1. CoNi4Si10 (No. 166), uniaxial ε_[0001] = +2%, ε⊥ = 0: LDA D(E) averaged from about 0.4 eV below to about 0.4 eV above EF 0.231 states/eV per atom, energy relative to the unstrained structure 4.742 meV atom⁻¹, σ (uniaxial, tension positive) 5.737 GPa
2. CoWP (Pnma), +3% biaxial strain in the (001) plane: PBE D(E) averaged from about 0.4 eV below to about 0.4 eV above EF 0.613 states/eV per atom, energy relative to the unstrained structure 28.22 meV atom⁻¹, avg. in-plane stress (+ = tension) 11.97 GPa
3. AgO2 (Fd-3m), on the lattice of CuO2: PBE (remark: doubtful) D(E) averaged from about 0.4 eV below to about 0.4 eV above EF 1.028 states/eV per atom
4. TiVSi4 (No. 13), uniaxial strain ∥ [100]: -1%: r²SCAN D(E) averaged from about 0.4 eV below to about 0.4 eV above EF 0.355 states/eV per atom, energy relative to the unstrained structure 1.005 meV atom⁻¹, σ (uniaxial, tension positive) -2.498 GPa
5. ordered Sr0.5Ca0.5Mg2 (No. 186), -4.5% (0001) biaxial strain, out-of-plane dimension fixed: PBEsol D(E) averaged from about 0.4 eV below to about 0.4 eV above EF 0.737 states/eV per atom, energy relative to the unstrained structure 28.47 meV atom⁻¹, avg. in-plane stress (+ = tension) -3.776 GPa
6. Cu4Zn4AsP3 (No. 215): PBE D(E) averaged from about 0.4 eV below to about 0.4 eV above EF 0.092 states/eV per atom
7. Li8VO6 (No. 148): r²SCAN (remark: doubtful: the average over energy may be far from the value at the Fermi level itself, and can even change the other way) D(E) averaged from about 0.4 eV below to about 0.4 eV above EF 0.191 states/eV per atom
8. ZrWO2 (No. 174): PBE D(E) averaged from about 0.4 eV below to about 0.4 eV above EF 0.580 states/eV per atom
9. pyrite-type iridium oxide: r²SCAN D(E) averaged from about 0.4 eV below to about 0.4 eV above EF 0.615 states/eV per atom, G_Hill 156.9 GPa, modulus of elasticity (Hill average) 405.7 GPa, elastic modulus C11 504.7 GPa, elastic modulus C12 237.6 GPa, elastic modulus C44 174.7 GPa
10. InLiO (No. 123): PBEsol D(E) averaged from about 0.4 eV below to about 0.4 eV above EF 0.163 states/eV per atom
11. Nb2W2Se5Te3 (No. 156), under biaxial strain of +1% in the (0001) plane: rev-vdW-DF2 D(E) averaged from about 0.4 eV below to about 0.4 eV above EF 0.421 states/eV per atom, energy relative to the unstrained structure 2.251 meV atom⁻¹, avg. in-plane stress (+ = tension) 1.718 GPa
12. Mn2As (dimanganese arsenide) (No. 129): LDA (remark: doubtful) D(E) averaged from about 0.4 eV below to about 0.4 eV above EF 1.213 states/eV per atom
13. Mn3SnN (No. 166), under biaxial strain of +2.4% in the (0001) plane: LDA D(E) averaged from about 0.4 eV below to about 0.4 eV above EF 0.627 states/eV per atom, maximum site-projected spin moment 3.090 Bohr magnetons [measured: unstrained Mn3SnN (T1 tetragonal (c/a > 1)): ordered moment 3.5 μB (for Mn, Mn(III) site, approximate, preliminary data, neutron diffraction)]
14. CoFe7B4 (No. 35): PBEsol D(E) averaged from about 0.4 eV below to about 0.4 eV above EF 0.865 states/eV per atom, spin polarisation near the Fermi level -10.96 %, maximum site-projected spin moment 1.810 Bohr magnetons
15. ZrNbSi2 (No. 6): PBE D(E) averaged from about 0.4 eV below to about 0.4 eV above EF 0.457 states/eV per atom
16. Ta2Nb3MoC6 (P3m1), -3% biaxial strain in the (11-20) plane, other dimensions held: PW91 D(E) averaged from about 0.4 eV below to about 0.4 eV above EF 0.348 states/eV per atom
17. TaWS2Se2 (No. 156), under biaxial strain of +0.5% in the (0001) plane: r²SCAN+D3(BJ) D(E) averaged from about 0.4 eV below to about 0.4 eV above EF 0.319 states/eV per atom, energy relative to the unstrained structure 0.719 meV atom⁻¹, avg. in-plane stress (+ = tension) 1.275 GPa
18. Ru3NiSi8 (No. 65), under an applied pressure of 5 GPa: r²SCAN D(E) averaged from about 0.4 eV below to about 0.4 eV above EF 0.374 states/eV per atom
19. PtNiGe (No. 6): PBE D(E) averaged from about 0.4 eV below to about 0.4 eV above EF 0.296 states/eV per atom
20. MoSiC2 (No. 156): PBEsol D(E) averaged from about 0.4 eV below to about 0.4 eV above EF 0.400 states/eV per atom
21. HfZr6CN6 (No. 8), under biaxial strain of +1.5% in the (100) plane: LDA D(E) averaged from about 0.4 eV below to about 0.4 eV above EF 0.307 states/eV per atom, energy relative to the unstrained structure 9.278 meV atom⁻¹, avg. in-plane stress (+ = tension) 8.524 GPa
22. CoAgAs4 (No. 14): PBE D(E) averaged from about 0.4 eV below to about 0.4 eV above EF 0.476 states/eV per atom
23. TiV2NbO8 (No. 12): PBEsol D(E) averaged from about 0.4 eV below to about 0.4 eV above EF 0.494 states/eV per atom, spin polarisation near the Fermi level 89.62 %, maximum site-projected spin moment 1.324 Bohr magnetons
24. ordered Hf0.75Ti0.25Te2 (No. 10), under biaxial strain of +1.5% in the (001) plane: PBE+D3(BJ) D(E) averaged from about 0.4 eV below to about 0.4 eV above EF 0.327 states/eV per atom, energy relative to the unstrained structure 3.463 meV atom⁻¹, avg. in-plane stress (+ = tension) 1.343 GPa